Calculated properties

When an In atom (bonded to 6 O at 2.09 to 2.27 Å) in non-crystalline InGaZnO4 (defect-free, quenched sample 4) is calculated with LAK on r²SCAN geometries (remark: such values missed their lab check, which had only other elements; a learned potential made the glass), the C_Q (e²qQ/h) of ¹¹⁵In is -122 MHz.